Simulation summary

Task: estimate the M05 result for SrBi2S4 (space group R-3m).
Answer: calculated Eg^dir 2.843 eV